* bixbyite In2O3 [Ia-3, #206], defect pair of a Mg dopant on an In site and a missing O atom, charge +2, spin 1/2, on the In site with 6 O at a mean 2.19 Å, about C1 symmetry, nucleus: In with 5 O at 2.10 to 2.21 Å, 2.61 Å from the atom with the most spin: PBEsol on HSE06 geometries C_Q(¹¹⁵In) -127 MHz, spin density integrated over the atom's Voronoi cell 0.000 electrons
* InGaZnO4 [P2/m], Hf on In's site next to a vacancy of In, Ga and Zn ordered in rows, charge -1, spin 1/2, on the In site with 6 O at a mean 2.19 Å and the In site with 6 O at a mean 2.19 Å, about C1 symmetry, nucleus: In with 6 O at 2.13 to 2.21 Å, 5.06 Å from the atom with the most spin: DD-PBE0 on HSE06 geometries (remark: the sign means little, as η is near 1) C_Q(¹¹⁵In) 154 MHz